Calculated properties

When BaBr2 (Pnma) is measured, the refractive index is 1.75 (at 589 nm, 298 K).
Q: What does PBEsol give for cotunnite-type BaBr$_2$?
A: The softest optical mode frequency at q = 0 (negative if unstable) is 28.22 cm-1, the mean clamped-ion dielectric constant is 3.856 and the static refractive index n(0) averaged over directions is 1.964.

Task: estimate the PBE result for hcp Li (+3.6% shear strain between [11-20] and [1-100]).
Answer: average distance from each atom to its closest neighbor 3.007 Å, shortest Li nearest-neighbour distance 3.007 Å and longest center-to-vertex distance in the Li coordination polyhedron 3.102 Å